Simulation summary

Crystal, Space group, Case, Theory, Remark, Result
Ag1 Al5 Mo1 W1, P4/mmm, "Mg_{Ag} defect, 1 out of 4", LDA, "doubtful: the average over energy may be far from the value at the Fermi level itself, and can even change the other way", average DOS within approximately ±0.4 eV of the Fermi level 0.254 states/eV per atom
Nb1 S2 Se2 W1, Cm, "2D slab, 1L", PBE+D3(BJ), -, nearest-neighbor distance averaged over all atoms 2.464 Å; out-of-plane distance between the outermost atoms 3.285 Å; cell parameter a 3.305 Å; b lattice parameter 5.733 Å
Mg2 Pt1 Si1, P63/mmc, "neutral V_{Mg} defect, 32 atoms per supercell, pure elements as reference", SCAN, doubtful: it includes the strain energy of another functional's geometry, formation energy E_f -0.30 eV
S2 Se1 Zn3(010), Cc, 5.7 Å thick film, LDA, -, surface energy σ 0.63 J m⁻²
CoCu2, P-3m1, "(0001) surface, 19.0 Å film", WC, -, total magnetic moment per atom 0.53 μB/atom
Au2 Ca2 Pb1(100), P4/mbm, 7.9 Å thick film, WC, doubtful: it includes the strain energy of another functional's geometry, surface energy σ 0.89 J m⁻²
InGaAsP, Pmc21, "(010) surface, 21.5 Å film", PW91, -, valence band maximum below the vacuum level 4.87 eV
Li2MnFeV2O8, C2/m, -, PBEsol, -, highest zone-center phonon frequency of the computed cell 816.5 cm-1; maximum spin magnetic moment on a single atom 3.794 Bohr magnetons